According to DFT (r2SCAN), Cd1 Cu2 S3 Se1 Si1 (No. 8) (remark: signs depend on the cell's orientation) has a Pockels coefficient r<sub>53</sub> of -0.27 pm/V, a Pockels coefficient r<sub>31</sub> of -0.26 pm/V, a Pockels coefficient r<sub>62</sub> of -0.09 pm/V and a Pockels coefficient r<sub>21</sub> of -0.05 pm/V.